DFT results

PbTiO3 (lead titanium oxide) [P2/c] by DFT-r2SCAN -> shear modulus 25.4 GPa, elastic modulus (E) 64.9 GPa, Poisson's ratio σ 0.28, crystallographic density D_x 5.90 g/cm3, bulk modulus 43.9 GPa, universal anisotropic index 1.7; vs measured: PbTiO3 (P4mm): Young's modulus 81 GPa (298 K), bulk modulus 81.56 GPa; PbTiO3 (perovskite, P4mm): density 8.014 g/cm³ (from unit-cell volume); PbTiO3 (tetragonal perovskite, P4mm): Poisson's ratio 0.2
intermetallic PdCu6Ag [P4/mmm] by DFT-r2SCAN -> shear modulus 56.0 GPa, elastic modulus (E) 150 GPa, Poisson's ratio σ 0.34, crystallographic density D_x 9.78 g/cm3, bulk modulus 155 GPa, universal anisotropic index 1.3
EuZnSbF [P4/nmm] by DFT-r2SCAN -> shear modulus 22.4 GPa, elastic modulus (E) 59.0 GPa, Poisson's ratio σ 0.31, crystallographic density D_x 6.99 g/cm3, bulk modulus 51.5 GPa, universal anisotropic index 0.72
Hf2Pd9Sb [P4/mmm] by DFT-r2SCAN -> shear modulus 75.7 GPa, elastic modulus (E) 199 GPa, Poisson's ratio σ 0.32, crystallographic density D_x 12.5 g/cm3, bulk modulus 180 GPa, universal anisotropic index 0.17
CoSnF6 [R-3] by r²SCAN+U -> shear modulus 26.5 GPa, elastic modulus (E) 58.7 GPa, Poisson's ratio σ 0.11, crystallographic density D_x 4.51 g/cm3, bulk modulus 20.7 GPa, universal anisotropic index 3.8
Cu3SnSeS3 [Cm] by DFT-r2SCAN -> shear modulus 27.7 GPa, elastic modulus (E) 74.3 GPa, Poisson's ratio σ 0.34, crystallographic density D_x 5.04 g/cm3, bulk modulus 77.3 GPa, universal anisotropic index 0.99
Ba2BiZnO6 [Fm-3m] by DFT-r2SCAN -> shear modulus 42.3 GPa, elastic modulus (E) 112 GPa, Poisson's ratio σ 0.33, crystallographic density D_x 7.48 g/cm3, bulk modulus 109 GPa, universal anisotropic index 0.84
Hf3Nb2Ge3 (hafnium niobium germanide) [P63/mcm] by DFT-r2SCAN -> shear modulus 71.8 GPa, elastic modulus (E) 187 GPa, Poisson's ratio σ 0.30, crystallographic density D_x 10.8 g/cm3, bulk modulus 157 GPa, universal anisotropic index 0.73